At the HSE level, Zr2CuN (R-3m) shows a DOS within ~0.2 eV of E_F of 0.310 states/eV per atom and a mean magnitude of the group velocity on the Fermi surface of 5.136 10⁵ m/s.